First-principles data

Formula & Symmetry & System & Functional & Remark & Result \\
\hline
ordered CdPbS$_{0.5}$SeTe$_{0.5}$ & Amm2 & - & DFT-PBEsol & - & softest optical mode frequency at q = 0 (negative if unstable) 14.12 cm⁻¹ \\
Si$_{4}$GeC$_{3}$ & P$\bar{4}$3m & - & OFR2 & - & electronic DOS in a window of about ±0.4 eV centered on the Fermi energy 0.155 states/eV per atom; excess enthalpy over a mechanical mixture of F$\bar{4}$3m SiC and F$\bar{4}$3m SiGe 384.8 meV/atom \\
ordered In$_{0.25}$Ga$_{0.75}$As & Pmm2 & (010) biaxial strain, ε = +1% & vdW-DF3-opt2 & - & atomic volume 24.6 Å3/atom \\
Sn3As4 & P-43m & - & r2SCAN0 & - & calculated min. direct gap 1.812 eV \\
ordered Mg$_{0.25}$Cd$_{0.75}$Se$_{0.25}$Te$_{0.75}$ & R3m & - & r2SCAN+D4 & - & electron effective mass 0.12 m₀ \\
MoIrGe & F-43m & - & hybrid DFT (HSE06) & - & atomic volume 16.9 Å3/atom \\
Cs$_{2}$TiF$_{6}$ & P$\bar{3}$m1 & same cell size and shape as Cs$_{2}$HfF$_{6}$ & DFT (r2SCAN) & doubtful: two programs disagree under PBEsol; without LO-TO splitting & highest Γ-point phonon frequency 581 cm⁻¹ \\
Cs$_{2}$H$_{2}$STe & Pm & - & DFT (r2SCAN) & - & highest Γ-point phonon frequency of the simulation cell 2655 cm⁻¹ \\